{"formula": "RuCoSi2(1 0 0)", "sg": "P21", "case": "film 9.1 angstroms in thickness", "xc": "DFT (LDA)", "magnetic moment [μB per atom]": 0.0}
{"formula": "GaAlS2Se(0 1 0)", "sg": "Cm", "case": "film 11.2 angstroms in thickness", "xc": "MS-PBEl", "remark": "doubtful: it includes the strain energy of another functional's geometry", "surface energy [J/m²]": 0.3}
{"formula": "ScInGe2O7", "sg": "C2", "case": "Ca_{Sc}, site fraction 1/4", "xc": "DFT-r2SCAN", "net spin moment of the cell [μB]": 1, "largest spin moment on one atom [μB]": 0.194}
{"formula": "Rb2CuAuCl6", "sg": "I4/mmm", "xc": "PBEsol+DMFT", "largest lasting moment of a d shell in the paramagnet [μB]": 0.000, "largest instantaneous moment of a d shell [μB]": 0.244}
{"formula": "SmCoGe", "sg": "Pnma", "xc": "MACE-MPA-0 (machine-learned potential)", "shear modulus (Hill average) [GPa]": 52.06, "Young's modulus (Hill average) [GPa]": 132.7, "Poisson's ratio (Hill average)": 0.275, "longitudinal speed of sound in a polycrystal [km/s]": 4.419, "transverse speed of sound in a polycrystal [km/s]": 2.463, "elastic Debye temperature [K]": 310.5}
{"formula": "TaVN(11-20)", "sg": "P3m1", "case": "film 7.5 angstroms in thickness", "xc": "DFT-r2SCAN", "mean distance to the nearest neighbour [Å]": 1.991, "distance between the film's outermost nuclei [Å]": 5.953, "shortest distance between two atoms [Å]": 1.896}
{"formula": "Cd3ZnTe4", "sg": "Pmc21", "xc": "SOGGA", "hole mass (harmonic mean over directions) [m_e]": 0.171}
{"formula": "L12 Ni3Fe", "xc": "mBEEF", "density of states within about 0.4 eV of the Fermi level [states/eV per atom]": 0.649, "spin polarisation near the Fermi level [%]": -62.39, "largest spin moment on one atom [μB]": 3.169, "measured": "ordered moment 3 μB (for Fe, ordered alloy, approximate value, neutron scattering)"}
{"formula": "B2PSb(11-20)", "sg": "R3m", "case": "film 8.6 angstroms in thickness", "xc": "DFT (LDA)", "electron affinity [eV]": 4.9}
{"formula": "potassium hexafluoroarsenate", "sg": "C2/m", "xc": "HISS", "theoretical smallest direct gap [eV]": 9.617}
{"formula": "TiTa2NbC4", "sg": "P4mm", "case": "Sc_{Ta} (site 1 of 2), site fraction 1/8", "xc": "AM05", "density of states within about 0.4 eV of the Fermi level [states/eV per atom]": 0.297}
{"formula": "honeycomb lithium iridate(0 1 0)", "case": "film 12.6 angstroms in thickness", "xc": "DFT-r2SCAN", "electron affinity [eV]": 5.3}